Calculated properties

* WSSe bilayer undergoing AbA BcB → AbA CaC interlayer sliding, layers S-W-Se (lower) and Se-W-S (upper) counted from the bottom, 4 GPa pressure applied perpendicular to the layers, first letter is the lowest site, anion sites in capitals: DFT-LDA (remark: not checked against measurements) energy of a shear domain wall (Frenkel-Kontorova model) 1.649 eV/nm, energy of a tensile domain wall (Frenkel-Kontorova model) 2.588 eV/nm, width of a tensile domain wall (Frenkel-Kontorova model) 3.98 nm